Simulation summary

Ta(NH2)I(ads) → Ta(NH)I(ads) + H(ads) on ε-TaN(10-11) (N termination)
functional: rev-vdW-DF2
d(N–H) at the transition state for the bond being cleaved: 1.43 Å
transition-state imaginary-mode wavenumber with immobile slab atoms, sign dropped: 1308 1/cm
q_Bader(ads) at the TS: 0.01 e
ΔE_ZPE‡ for the forward reaction: -0.20 eV

Ti(NH)Br3* → Ti(HBr)NBr2* on N/Ti-terminated TiN(100)
functional: rev-vdW-DF2
d(N–H) at the transition state for the bond being cleaved: 3.08 Å
r(Br···H) of the newly forming bond in the transition structure: 1.44 Å
transition-state imaginary-mode wavenumber with immobile slab atoms, sign dropped: 127 1/cm
q_Bader(ads) at the TS: -0.74 e
ΔE_ZPE‡ for the forward reaction: -0.10 eV

reaction of adsorbed MoO(NH3)Cl3 to form adsorbed MoO(HCl)(NH2)Cl2 at the molybdenum/nitrogen-terminated (001) face of beta-phase Mo2N
functional: rev-vdW-DF2
d(N–H) at the transition state for the bond being cleaved: 1.50 Å
r(Cl···H) of the newly forming bond in the transition structure: 1.45 Å
transition-state imaginary-mode wavenumber with immobile slab atoms, sign dropped: 458 1/cm
q_Bader(ads) at the TS: -1.22 e
ΔE_ZPE‡ for the forward reaction: -0.17 eV

NH3(ads) → NH2(ads) + H(ads) on Ru(0001) at an O precoverage of 11.8 nm⁻², periodic surface cell of 1.02 square nanometres
functional: rev-vdW-DF2
d(N–H) at the transition state for the bond being cleaved: 1.71 Å
transition-state imaginary-mode wavenumber with immobile slab atoms, sign dropped: 838 1/cm
q_Bader(ads) at the TS: -0.17 e
ΔE_ZPE‡ for the forward reaction: -0.28 eV